Calculated properties

## fluorite PrO2 (Fm-3m)
PBEsol+U results
magnetization M: 0.33 μB per atom